First-principles data

r2SCAN meta-GGA predicts that Zr2Nb4Al3C3 (space group C2/c) has a bulk modulus B of 166 GPa. r2SCAN meta-GGA gives V3CrIr6 (space group P2_1/m) a net magnetic moment μ of 0.00 μB/atom. r2SCAN meta-GGA gives Rh3ZnIn3 (space group R-3m) a real part ε_1 of the complex permittivity for 633 nm light of -8.4 and an ε_2 at 633 nm of 19. r2SCAN meta-GGA predicts that Ti2NiIr (space group Fmmm) has a V_zz at the Ni nucleus of -2.60 ×10²¹ V/m², an electric field gradient asymmetry η at the nickel nucleus of 0.24, a magnitude of the Ni quadrupole coupling constant of 10.2 MHz and a highest zero-field quadrupole resonance frequency of the Ni nuclei of 5.14 MHz. r2SCAN meta-GGA predicts that ordered Hf0.5Zr2.5In (space group Pbam) has a V_zz at the Hf nucleus of -10.2 ×10²¹ V/m², an electric field gradient asymmetry η at the hafnium nucleus of 0.00, a magnitude of the Hf quadrupole coupling constant of 834 MHz, a highest zero-field quadrupole resonance frequency of the Hf nuclei of 179 MHz, a V_zz at the In nucleus of -0.54 ×10²¹ V/m² and an electric field gradient asymmetry η at the indium nucleus of 0.08. r2SCAN meta-GGA predicts that HfTi2Sn (space group P4/mmm) has a real part ε_1 of the complex permittivity for 633 nm light of -1.4 and an ε_2 at 633 nm of 20. r2SCAN meta-GGA predicts that YbCu2Si2 (space group I4/mmm) has an unscreened Drude plasma energy of 4.67 eV, a smallest principal Drude plasma energy ħω_p of 4.41 eV, a lowest plasmon excitation energy of 16.68 eV, a negative of the ratio of the real to the imaginary part of the permittivity at 633 nm of 0.02, a solar absorptance α_s (opaque) of 43 % and a visible light transmittance of a 10 nm film of 38 %. r2SCAN meta-GGA gives Nb3Fe8Zn (space group R3m) a D(E_F) of 0.82 per eV per atom. r2SCAN meta-GGA predicts that CrPt8Cu2 (space group C2/m) has an average QTAIM charge of Cr of 1.20 e, an average QTAIM charge of Pt of -0.26 e and an average QTAIM charge of Cu of 0.42 e. r2SCAN+U predicts that LaCrWO6 (space group P-31c) has a mean Bader basin volume V_Bader of La of 19.1 Å^3, a mean Bader basin volume V_Bader of Cr of 7.7 Å^3, a mean Bader basin volume V_Bader of W of 8.5 Å^3 and a mean Bader basin volume V_Bader of O of 14.0 Å^3. r2SCAN meta-GGA gives VMn2Zn (space group P4/mmm) an average QTAIM charge of V of 0.57 e, an average QTAIM charge of Mn of -0.05 e and an average QTAIM charge of Zn of -0.48 e. r2SCAN+rVV10 predicts that the Mössbauer hyperfine parameters of 119Sn in Cs2Hg2SnBr4 (space group I4/mmm) has a δ(Sn) relative to CaSnO3 or SnO2 of 3.44 mm/s, a nuclear quadrupole splitting of Sn of 1.59 mm/s, a V_zz at the Sn nucleus of -19.1 ×10²¹ V/m² and an electric field gradient asymmetry η at the tin nucleus of 0.00. HSE06 hybrid DFT predicts that KNpF6 (space group P-31c) has a calculated band gap E_g of 3.57 eV. r2SCAN meta-GGA predicts that ScAlSi2 (space group I-4m2) has an Im ε_inter at ħω = 0.5 eV of 23, an Im ε_inter at ħω = 0.75 eV of 44, an Im ε_inter at ħω = 1 eV of 54, an Im ε_inter at ħω = 1.25 eV of 41, an Im ε_inter at ħω = 1.5 eV of 39 and an Im ε_inter at ħω = 2 eV of 39. r2SCAN shifted to the HSE06 gap predicts that Sr2Al2GeO7 (space group P2_1) has a refractive index for 589 nm light polarised parallel to the b-axis of 1.68, a refractive index for 589 nm light polarised parallel to the c-axis of 1.69 and a refractive index n along [100] at λ = 589 nm of 1.71. r2SCAN meta-GGA predicts that Pd5GaSb (space group P4/mmm) has a mean interband ε″ (800–2500 nm) of 47.